{"compound": "Fe4Mn3(100) surface", "space_group": "C2/m", "system": "8.0 Å slab", "method": "HSE06 hybrid DFT", "density of states within about 0.2 eV of the Fermi level [states/eV per atom]": 0.340, "spin polarisation near the Fermi level [%]": -41.87, "largest spin moment on one atom [μB]": 3.926}